Computed values

Calculations on the reaction O-H* + Ru(EtCp)2 → O-Ru(EtCp)* + EtCpH (Ru(EtCp)2 = bis(ethylcyclopentadienyl)ruthenium) at a full inhibitor layer of (dimethylamino)dimethyl(3,3,3-trifluoropropyl)silane (bound by SiMe2(C2H4CF3)(NMe2) + H* → SiC5H10F3* + C2H7N; 0.7 per nm²) on methylated amorphous SiO2 (a model of SiOCH), with 2.8 Si-CH3 and 1.4 OH per nm² (1.45 nm² cell, gas at 10 Pa) with transition-state theory on optB88-vdW//r2SCAN+rVV10 (remark: not checked against measurements; includes a rearrangement of the surface; one patch of a glass that a learned potential made; the slab may have a lower form; with estimated vibrations) yield an activation energy from the local Arrhenius slope for gaseous product desorption at 250 °C of 1.43 eV and a log10 k_des (k_des in s⁻¹) for the gaseous product at 250 °C of 5.4.
With transition-state theory on rev-vdW-DF2//r2SCAN+rVV10, we obtain for the reaction [CHO2]* + HfCl4 → Cl* + [CHO2]HfCl3 at a full inhibitor layer of HCOOH (bound by HCOOH + NH2* → CHO2* + NH3; 4.3 per nm²), less one molecule per cell, on amorphous Si3N4 film surface with NH2 and NH site densities of 4.3 and 4.3 nm⁻², respectively (A = 1.16 nm², P = 10 Pa) (remark: not checked against measurements; its edge-sharing tetrahedra may be unusually reactive; one patch of a glass that a learned potential made; the slab has a lower form; with estimated vibrations) an activation energy from the local Arrhenius slope for gaseous product desorption at 250 °C of 0.95 eV and a log10 k_des (k_des in s⁻¹) for the gaseous product at 250 °C of 9.7.